First-principles data

| formula | symmetry | case | theory | remark | highest-frequency Γ mode without LO–TO splitting [cm-1] |
|---|---|---|---|---|---|
| LaAuGa$_{2}$ | No. 166 | (0001) in-plane biaxial strain of +3%, no out-of-plane cell relaxation | PET-MAD-S 1.6 (machine-learned potential) | without LO-TO splitting | 146 |